| compound | symmetry | functional | formation energy per atom [eV per atom] |
|---|---|---|---|
| Sr<sub>3</sub>Fe<sub>2</sub>SiO<sub>8</sub> | Pmc2<sub>1</sub> | r2SCAN+U | -2.73 |
| Mn<sub>2</sub>SnSe<sub>4</sub> | Cmmm | r²SCAN | -0.70 |
| Ni<sub>6</sub>GaSn | P-6m2 | r2SCAN+rVV10 | -0.19 |
| Li<sub>3</sub>Fe<sub>2</sub>SnO<sub>6</sub> | P-1 | r2SCAN+U | -1.92 |
| AgScS2 | P3m1 | r²SCAN | -1.40 |
| LaGdSc<sub>2</sub>O<sub>6</sub> | Pmn2<sub>1</sub> | GGA-PBE | -3.50 |
| KWOF<sub>2</sub> | I2<sub>1</sub>2<sub>1</sub>2<sub>1</sub> | r2SCAN+rVV10 | -2.12 |
| PdSe<sub>2</sub>Cl<sub>6</sub> | P-1 | r2SCAN+rVV10 | -0.53 |
| Ca(H<sub>2</sub>SO<sub>4</sub>)(SO<sub>4</sub>)·H<sub>2</sub>O | P-1 | r2SCAN+rVV10 | -1.65 |
| Ba2Ru2O7 | C2 | r²SCAN | -1.83 |
| Cs3OI | Pm-3m | r2SCAN+rVV10 | -1.43 |
| MnCo | R-3m | r²SCAN | 0.03 |